At the LAK on r2SCAN geometries level, an O atom (neighbours In at 2.00 Å (which has 5 O), In at 2.04 Å (5 O), In at 2.09 Å (6 O); 2.96 Å from the defect) at an O vacancy (charge +1; the missing O was bonded to 3 In and 1 Zn; nearest metals Zn at 1.8 Å, In at 2.2 Å, In at 2.3 Å, In at 2.5 Å and In at 3.6 Å) in In-Ga-Zn oxide (amorphous, 5:1:3 metal atomic ratio) (remark: a learned potential made the glass; it may ionize in a larger cell; this form is never the stable one in HSE06) shows a s-like net spin within the atom's PAW radius of 0.004 electrons and a p spin population ρp inside the atom's PAW sphere of 0.044 electrons.